Calculated properties

detailed balance with unit sticking on rev-vdW-DF2 predicts that cyclo[CH(SiI3)CHCHCHCH]* on Si-terminated tetragonal MoSi2(112) (remark: this method missed its lab check on binding energies) has a log10 k_des (s⁻¹) at 200 °C of -2.3, a log10 k_des (s⁻¹) at 300 °C of 1.6 and a log10 k_des (s⁻¹) at 400 °C of 4.3.
LDA gives wurtzite Ga0.75Sc0.25N with Gd on 12.5% of the cation sites (stress-free, one quasi-random Ga30Sc12Gd6N48 cell) (remark: the same calculation in HSE06 missed its lab check; 4f levels left out) a calculated energy band gap (counting any defect levels) of 2.3 eV.